{"formula": "cyclo[CCCH2CHCHCHCH2CH]_ad + O_ad → cyclo[CCCH2CHCHCCH2CH]_ad + OH_ad on the (211) surface of Rh", "xc": "harmonic transition-state theory on rev-vdW-DF2", "remark": "this method missed its lab check on barriers", "200 °C forward rate constant per site at unit coverages, log10(k/s⁻¹)": -7.0, "300 °C forward rate constant per site at unit coverages, log10(k/s⁻¹)": -3.5, "400 °C forward rate constant per site at unit coverages, log10(k/s⁻¹)": -1.0, "log10 k_b (s⁻¹ per site, unit coverages) at 300 °C": -2.3}
{"formula": "CF2 adsorbed on Si(111), with one CH3 on each top Si atom", "case": "coverage 0.87 per nm², intact", "xc": "HSE06-D3//r²SCAN+rVV10", "remark": "not checked against measurements; at best metastable, as a reacted form is lower in r2SCAN+rVV10", "ΔE_ads (negative means binding) [eV]": -0.11}